Computed values

- TiC (Fm-3m), dissolved La, rich limits set by the pure elements or spontaneous vacancies, ignoring other compounds: RPBE on r²SCAN geometries (remark: the same calculation in r2SCAN missed its lab check; this route is in doubt) equilibrium activation energy for diffusion by the Ti vacancy mechanism, relative to its most stable site (Ti-rich limit) 5.87 eV, activation energy for Ti-vacancy-mediated diffusion at equilibrium under C-rich conditions, referenced to the most stable site 5.37 eV
- Ru(10$\bar{1}$0) with a terrace Cl density of 6.5 per nm², etch step *RuO2Cl + *Cl → RuO2Cl2(g) (the Ru is an adatom, and takes Cl from the terrace), 0.92 nm² cell: rev-vdW-DF2//r²SCAN+rVV10 (remark: not checked against measurements; its electronic state is in doubt; r2SCAN+rVV10's magnetism here may be an artefact; the product is barely a minimum) reaction energy to the adsorbed products, before desorption 0.76 eV, E$_{des}$ of the gaseous product 4.74 eV
- an extra Co atom in amorphous Zn2SiO4, charge -1, mean over cells' lowest sites: r²SCAN (remark: this method missed its lab check; a learned potential made the glass) shortest interatomic distance from Co 2.00 angstrom
- clean surface of amorphous HfO$_2$, etch step COF2(g) → COF (on 1 Hf and 1 O) + F (on 2 Hf), with the surface's O-Hf formed, and Hf-O and O-Hf parted (COF2 breaking its C-F bond), 1.19 nm² cell: ωB97M-V//r²SCAN+rVV10 (remark: not checked against measurements; one patch of a glass that a learned potential made) adsorption energy of the reactant in the initial state, negative when bound -1.18 eV, ΔE from the separated reactants to the product -2.95 eV
- BH$_3$* dissociation to BH$_2$* + H* on I/Mo(321) with 6.3 I atoms/nm², 1.11 nm² cell: harmonic transition-state theory on optB88-vdW//rev-vdW-DF2 (remark: the same calculation in rev-vdW-DF2 missed its lab check on clean surfaces' barriers) lg(k$_{fwd}$/s⁻¹) at 200 °C 10.6, lg(k$_{fwd}$/s⁻¹) at 300 °C 11.0, lg(k$_{fwd}$/s⁻¹) at 400 °C 11.4, lg(k$_{rev}$/s⁻¹) at 300 °C, site-normalised, unit coverages 6.9
- Si-terminated hexagonal MoSi$_2$(10$\bar{1}$1) with one Mo atom 1.7 Å below the surface replaced by Mg, Mg relaxes off the site: rev-vdW-DF2 (remark: this method missed its lab check on pure metals) Mg_Mo defect formation energy with chemical potentials from solid Mg and solid Mo 1.28 eV, segregation energy E$_{seg}$ with respect to the same type of site at a depth of 4.6 Å (negative if this site is favoured) -1.28 eV
- 4H-SiC, Mn on C's site, 4H polytype, quasi-cubic (k) C site, charge +1, 2 unpaired electrons, Mn relaxed off the site, like an interstitial beside a vacancy: GGA-PBEsol (remark: from a small supercell, whose images affect the defect strongly) on-site force constant of Mn along the softest direction 8.0 eV/Å², middle eigenvalue of the on-site force-constant matrix of Mn 23.7 eV/Å², largest eigenvalue of the on-site force-constant matrix of Mn 23.9 eV/Å²
- heavily As-doped Si$_3$Ge (P-4m2) with 1.04% substitution on the Si sublattice (3.8×10²⁰ cm⁻³), ordered alloy, periodic array of neutral dopants, site beside 2 Si and 2 Ge, at the undoped r2SCAN lattice, site symmetry mm2, no spin-orbit coupling: TASK on r²SCAN geometries (remark: the same calculation in HSE06 missed its lab check; another form is close in energy, and other methods may prefer it; the sampled k-points may miss some valleys) Fermi level position above the VBM 1.079 eV, electron conductivity effective mass 0.441 m0, ħω_p 1.08 eV
- wurtzite AlN, $\mathrm{C_{N}}$–$\mathrm{C_{N}}$, charge +1, spin 1/2, about Cs symmetry, nucleus: Al with 4 N at 1.88 to 1.90 Å, 4.92 Å from the atom with the most spin, mean of 2 alike: HSE (remark: this charge is never the stable one; the isotropic part lacks core polarization) ²⁷Al isotropic hyperfine coupling constant 4.59 MHz, axial part b of the aluminum-27 hyperfine interaction (A∥ = A$_{iso}$ + 2b) 0.68 MHz
- Ti2N (P42/mnm), Sb migration by the vacancy mechanism, on Ti's site, paired with a vacancy of Ti: PBEsol on r²SCAN geometries (remark: not checked against measurements; may not be converged with the cell's size; the host rearranges differently round the pair and the lone vacancy) solute–vacancy binding energy (positive = attractive) 2.28 eV
- β-Si$_3$N$_4$(0001) surface with 6.0 NH$_2$/nm² and 6.0 NH/nm², reaction N-Zr(NH2)(NMe2)2* + NH3 → N-Zr(NH2)2(NMe2)* + HNMe2 (co-reactant's ligand exchange; following N-H* + Zr(NMe2)4 → N-Zr(NMe2)3* + HNMe2 and then N-Zr(NMe2)3* + NH3 → N-Zr(NH2)(NMe2)2* + HNMe2; the grafted Zr is bonded to one NH and one NH2 of the surface), 1.50 nm² cell: transition-state theory on r²SCAN+rVV10 (remark: this method missed its lab check on barriers; the products lie above the transition state) log10(r/s⁻¹) per free site from the gas at 1 Torr and 100 °C -0.5, log10(r/s⁻¹) per free site from the gas at 1 Torr and 200 °C 0.1, log10(r/s⁻¹) per free site from the gas at 1 Torr and 300 °C 0.5, log10(r/s⁻¹) per free site from the gas at 1 Torr and 400 °C 0.8, base-10 logarithm of the forward reaction rate constant (s⁻¹) from the adsorbed complex at 100 °C 3.5, base-10 logarithm of the forward reaction rate constant (s⁻¹) from the adsorbed complex at 200 °C 5.6
- non-crystalline InGaZnO$_4$ formed by cooling at 270 kelvin per picosecond, Zn atom (neighbours O at 1.91, 1.99 and 2.03 Å; H at 1.70 Å; nearest metal Zn at 2.87 Å; 1.7 Å from the defect) at an O vacancy holding one H (charge -1; as H on metal; the missing O was bonded to 1 In, 1 Ga and 2 Zn; nearest metals Ga at 1.7 Å, Zn at 1.9 Å, In at 2.1 Å, Zn at 2.2 Å and Zn at 3.4 Å): LAK ΔSCF on r²SCAN geometries (remark: not checked against measurements; a learned potential made the glass; metals trap two of the electrons, and in HSE06 such forms are almost never as stable as charge +1; without the cell's charged background, about 0.2 eV higher per unit of positive charge) Zn 2p core-level binding energy shift relative to the Zn average in the defect-free film 0.25 eV
- carbon-doped t-Hf$_{0.5}$Zr$_{0.5}$O$_2$ (P42/nmc), anion-site dopant fraction 3.12%, compensating oxygen-vacancy fraction 3.12% of O sites, stress-free, one quasi-random Hf16Zr16C2O60 cell: r²SCAN+rVV10 (remark: this method missed its lab check) orientationally averaged static dielectric constant, clamped cell 42.1, smallest eigenvalue of the static ε$_r$ tensor at zero strain change 20.4, intermediate principal value of the clamped static dielectric tensor 48.2, largest principal static ε$_r$ at constant strain 57.7
- α-cristobalite SiO2(101) with 4.9 single silanols per nm², band of the Si-O stretch of O bonded to B and Si (mixed with the bend of OH bonded to Si; motion of the slab's own bonds; one mode per cell) at the reacting site after the step O-H* + BCl3 → O-BCl2* + HCl, 1.6 nm² cell: GGA-PBEsol (remark: such values missed their lab check in r2SCAN+rVV10; the product may have lower forms) harmonic vibrational frequency 879 cm⁻¹
- In-Ga-O in the amorphous phase (In:Ga at. ratio 3:1), O atom (bonded to 4 In at 2.11 to 2.25 Å), defect-free, quenched sample 7: HSE06 on r²SCAN geometries (remark: such values missed their lab check; a learned potential made the glass) ¹⁷O quadrupolar coupling constant C_Q 3.68 MHz
- the gas-phase ligand exchange Ti(CH3)2Cp2 + Zn(C2H5)2 → Ti(C2H5)(CH3)Cp2 + Zn(C2H5)(CH3): ωB97M-V//ωB97X-D3(BJ) Eckart tunneling coefficient of the highest-lying transition state at 100 °C 1, Eckart tunneling coefficient of the highest-lying transition state at 200 °C 1, Eckart tunneling coefficient of the highest-lying transition state at 300 °C 1, Eckart tunneling coefficient of the highest-lying transition state at 400 °C 1
- isolated slab with 8 metal-atom layers built from bulk P42/nmc Hf$_{0.5}$Zr$_{0.5}$O$_2$ in the (100) orientation, indexed on a 3.6 × 3.6 × 5.2 Å cell, Hf and Zr in alternate planes, with 1 × (O replaced by NH) on each face per 37 Å² cell: PBEsol on r²SCAN+rVV10 geometries (remark: not checked against measurements; it may have no barrier to the lower form; only metastable) γ$_{surf}$ (mean of both faces, relative to the crystal and free NH3 and H2O at 0 K) 1.86 J/m2, ΔE vs. bulk m-phase (P21/c) and free NH$_3$ and H$_2$O at 0 K 645.2 meV per cation
- CMo$_2$ (No. 60), Mn diffusing by the vacancy mechanism, on Mo's site, paired with a vacancy of Mo, axes a < c < b: RPBE on r²SCAN geometries (remark: the same calculation in r2SCAN missed its lab check; a lower path may be missing) activation energy for diffusion with a frozen-in vacancy concentration 2.40 eV
- bare Ge(100) p(2×2) surface with tilted dimers, surface Ge atom (bonded to 4 Ge, and to Al of the adsorbate; 1.9 Å below the adsorbate-free surface's top heavy atom) beside the adsorbed product of the step AlMe2* → AlMe* + Me* (earlier: AlMe3 monomer dissociates at its bond to Me), coverage 0.78 per nm²: r²SCAN ΔSCF on r²SCAN+rVV10 geometries (remark: its lab check passed, but had no case like this; a 3p hole stands in for the 3d one; the product may have lower forms) Ge 3d5/2 binding energy (referenced to the vacuum level of the adsorbate-free surface, calibrated to one measured line) 33.52 eV, Ge 3d5/2 relative binding energy (substrate line set to zero) -0.28 eV, initial-state contribution to the Ge 3d5/2 core-level shift relative to the substrate peak -0.25 eV, final-state relaxation term in BE(Ge 3d5/2) − BE(substrate Ge 3d5/2) -0.03 eV
- W (Pm-3n), A15 structure, in shear on (001) along [110], other stresses relaxed: r²SCAN (remark: past the first instability in r2SCAN) lowest phonon frequency on a small supercell's q-grid at shear strain γ = 28% (zone-center acoustic modes omitted, negative for an unstable mode) -1.21 THz
- amorphous indium gallium zinc oxide with an atomic ratio of In:Ga:Zn = 1:4:1, O atom (bonded to 3 Ga; 3.65 Å from the defect) at an O vacancy holding two H (charge +2; as one H on metal and a hydroxyl; the missing O was bonded to 1 In, 1 Ga and 1 Zn; nearest metals Ga at 2.1 Å, Zn at 2.2 Å, In at 2.7 Å, Ga at 2.8 Å and Zn at 3.1 Å): LAK on r²SCAN geometries (remark: such values missed their lab check; a learned potential made the glass) ¹⁷O quadrupolar coupling constant C_Q 4.37 MHz
- pristine (111) facet of Ni, ordered monolayer of the amine C6H7N (R-NH2 → RNH2*, R = phenyl), 3.21 molecules per nm², 1 per cell: r²SCAN+rVV10 on rev-vdW-DF2 geometries (remark: this kind of calculation missed its lab check; such changes were mostly too negative) work function change upon coating -1.94 eV
- a single Ti adatom on bare NiAl(110): RPBE (remark: the same calculation in r2SCAN+rVV10 missed its lab check on metal adatoms) E$_{ads}$ (vs. isolated atom, negative = bound) -3.590 eV
- bare Al(111), band of the skeletal bend at C bonded to O and Ru (mixed with the symmetric Ru-C stretch of C bonded to O and Ru; skeletal bend at Ru bonded to three Al and six C; the highest in wavenumber of 3 such; 2 modes per cell) at the reacting site after the step Ru(dmbd)(CO)3 → Ru(dmbd)(CO)2* + CO* (dmbd = 2,3-dimethylbutadiene), 1.1 nm² cell: r²SCAN+rVV10 (remark: such values missed their lab check in r2SCAN+rVV10; the product may have lower forms) harmonic wavenumber of the lowest mode in the band 513 cm⁻¹, harmonic wave number of the uppermost mode in the band 530 cm⁻¹
- a-Sc$_2$O$_3$, one N2 molecule, at one cell's bottleneck, in a ring of 5 Sc and 5 O atoms, centred 1.63 Å from the nearest atom of the undisturbed glass, closest contact N to O 2.22 Å: r²SCAN+rVV10 (remark: a learned potential made the glass; bonds of the glass change; for the intact gas, which may also react with the glass; a lower path may be missing) jump length across the barrier 3.8 angstrom, largest net host-atom displacement for the hop across the barrier 2.1 angstrom, saddle-point energy of that single hop relative to its higher-energy endpoint (lower-precision settings) 1.32 eV, hopping barrier for that one jump from its deeper minimum, using coarser settings 2.82 eV
- gas-phase protolysis NbH3Cp2 + HCl → NbH3CpCl + CpH: ωB97M-V on a saddle from the learned potential OrbMol-v2 (remark: not checked against measurements; DFT didn't confirm this saddle) saddle-point electronic energy on the singlet PES relative to the reactant asymptote 170.0 kJ/mol
- InGaAs2, recoiling In atom, CuAu-ordered zinc blende structure, bonded to 4 As, 144-atom cell at 0 K, kicked along [-0.48 -0.73 1], 14° from pointing at a bonded neighbour, on a line that passes 0.6 Å from the As atom 2.5 Å ahead: r²SCAN molecular dynamics (remark: not checked against measurements; from the kinematics of one head-on collision with a free atom) threshold H ion energy for any lasting displacement damage 301 eV, threshold He ion energy for any lasting displacement damage 79.9 eV, threshold B ion energy for any lasting displacement damage 33.1 eV, threshold F ion energy for any lasting displacement damage 21.3 eV, threshold Ar ion energy for any lasting displacement damage 13.6 eV, threshold As ion energy for any lasting displacement damage 10.9 eV
- amorphous indium gallium zinc oxide with an atomic ratio of In:Ga:Zn = 3:2:1, O atom (neighbours Ga at 1.86 Å (which has 4 O), In at 2.16 Å (5 O), In at 2.46 Å (6 O); 2.06 Å from the defect) at an O vacancy (charge +2; the missing O was bonded to 2 In and 1 Ga; nearest metals Ga at 2.1 Å, In at 2.4 Å, In at 2.4 Å, In at 3.5 Å and Ga at 3.7 Å): HSE06 ΔSCF on r²SCAN geometries (remark: not checked against measurements; a learned potential made the glass; without the cell's charged background, about 0.2 eV higher per unit of positive charge) O 1s core-level binding energy shift relative to the O average in the defect-free film 0.12 eV
- pristine Cu(100) slab, band of the antisymmetric N-C stretch of CH3 bonded to N (mixed with the rock of CH3 bonded to N; one mode per cell) at the reacting site after the step SiMe3(NMe2) → SiMe3* + NMe2*, 1.0 nm² cell: rev-vdW-DF2 (remark: the product may have lower forms) avg. bond length (stretching bonds) 1.468 angstrom
- periclase (MgO), point defect $\mathrm{Na_{Mg}}$, net spin 1 μB at charge 0 and 0 μB at charge -1: HISS (remark: such values missed their lab check) effective phonon frequency ħΩ for charge state 0 in the 0/-1 configuration coordinate diagram 57 meV, Franck–Condon shift d$_{FC}$ in charge state -1, from the geometry of charge state 0 1.49 eV, mean number of phonons emitted (Huang–Rhys factor) on relaxing in charge state -1 from the charge 0 geometry 21, effective phonon frequency ħΩ for charge state -1 in the 0/-1 configuration coordinate diagram 64 meV, PL FWHM (0 K, electron capture, initial charge 0) 0.76 eV
- rutile O$_2$Sn (No. 136), point defect $\mathrm{Ca_{Sn}}$, charge -1, spin 1/2, about Cs symmetry, nucleus: Ca with 6 O at 2.19 to 2.37 Å, part of the defect, 2.37 Å from the atom with the most spin: HSE (remark: the isotropic part lacks core polarization) isotropic ⁴³Ca hyperfine coupling a 2.43 MHz, anisotropic ⁴³Ca hyperfine constant b (A∥ = a + 2b) -0.11 MHz
- α-Al2O3 (R-3c), Be on Al's site, charge +1, spin 1, about C1 symmetry, nucleus: O with 4 Al at 1.88 to 2.02 Å, 2.45 Å from the atom with the most spin: HSE ¹⁷O hyperfine coupling (A$_{xx}$ + A$_{yy}$ + A$_{zz}$)/3 -11.5 MHz, A$_{dip}$(¹⁷O) (A∥ = A$_{iso}$ + 2A_dip) -12.8 MHz, ¹⁷O NQCC -1.03 MHz, η$_Q$ 0.85, spin density integrated over the atom's Voronoi cell 0.147 electrons, s-projected spin magnetization within the atom's PAW sphere 0.004 electrons